AlHI adsorbed on Al/Cu-terminated η2-CuAl(001) (axes b < c < a) | rev-vdW-DF2 (remark: this method missed its lab check) | formation energy (against Al(s) and HI(g)): -1.97 eV
reaction Ni(iPr-amd)* → Ni* + iPr-amd* on Al-terminated Ni2Al3(10-11), iPr-amd: N,N'-diisopropylacetamidinate | rev-vdW-DF2 | Ni-N distance in the transition state (breaking bond): 4.30 Å | magnitude of the transition state's imaginary frequency (rigid slab): 69 cm-1 | net Bader charge on the adsorbate in the transition state: -2.86 e | zero-point correction to the forward barrier: -0.05 eV